Calculated properties

| Compound | Symmetry | System | Method | Remark | Result |
|---|---|---|---|---|---|
| Ir$_{3}$Ga$_{2}$Al | P4/mmm, No. 123 | +1.5% biaxial strain in the (001) plane | SevenNet-0 (machine-learned potential) | - | energy relative to the unstrained cell 2.192 meV/atom; mean in-plane stress, positive in tension 1.780 GPa |
| TaMnRh$_{2}$ | P4/mmm, No. 123 | - | DFT (r2SCAN) | doubtful: it relaxed to a cell whose proportions differ from the given one's by over 8% | magnetic moment 0.97 μB/atom |